Simulation summary

tetragonal GeYSbS$_{4}$ (space group #119) / PBEsol / mean atomic volume: 22.5 A^3/atom
orthorhombic CuFeNi$_{6}$ (space group #65) / SevenNet-0 (machine-learned potential) / mean atomic volume: 11.0 A^3/atom